DFT results

(SF3)(BF4) (space group Pnma) (element: S, hole: whole) was studied in r2SCAN, with a whole hole, where its first inflection of the S K edge with a whole hole equals 2477.7 eV, its first peak of the S K edge with a whole hole equals 2478.2 eV, its cross-section at the first peak of the S K edge with a whole hole equals 1.369 Mb and its tallest peak of the S K edge with a whole hole equals 2478.2 eV.